Computed values

RuF₄(ads) → RuF₃(ads) + F(ads) on the Ru(0001) surface | harmonic transition-state theory on r2SCAN+rVV10//rev-vdW-DF2 (remark: the same calculation in rev-vdW-DF2 missed its lab check on barriers) | log10 of the forward rate constant in s⁻¹ at 200 °C: 9.4 | log10 of the forward rate constant in s⁻¹ at 300 °C: 9.9 | log10 of the forward rate constant in s⁻¹ at 400 °C: 10.3 | base-10 logarithm of the per-site reverse rate constant in s⁻¹ at 300 °C and unit coverages: 6.4
reaction Mo(CH2CHCH2)Cp(CO)2* → Mo(CH2CHCH2)(CO)2* + (Cp)* on Mo(110) precovered with 4.6 H per nm², 1.75 nm² cell | harmonic transition-state theory on r2SCAN+rVV10//rev-vdW-DF2 (remark: the same calculation in rev-vdW-DF2 missed its lab check on clean surfaces' barriers; a bond is so stretched that an adsorbate may be little more than its pieces; an adsorbed state may be short-lived; may be too fast, as any rise to the separated fragments isn't counted; DFT didn't follow the whole path) | log10 of the forward rate constant in s⁻¹ at 200 °C: -7.6 | log10 of the forward rate constant in s⁻¹ at 300 °C: -4.0 | log10 of the forward rate constant in s⁻¹ at 400 °C: -1.4